DFT (LDA) run on intermetallic Y4CuIn (P2_1/m, monoclinic), Sr_Y (12-fold site), 1 of 16 replaced (remark: doubtful: it includes the strain energy of another functional's geometry) finished: substitution energy = 0.38 eV
DFT (PBEsol) run on tantalum tungsten germanide (TaWGe) (P31m, trigonal), Nb_Ta, 1 of 9 replaced finished: substitution energy = -0.16 eV
DFT (PBEsol) run on intermetallic Ta5Mo3 (C2/m, monoclinic), Ti_Ta (site 3 of 3), 1 of 15 replaced finished: substitution energy = 0.15 eV
DFT (LDA) run on intermetallic HfIrAl5 (P4/mmm, tetragonal), Nb_Hf, 1 of 4 replaced (remark: doubtful: it includes the strain energy of another functional's geometry) finished: substitution energy = 0.71 eV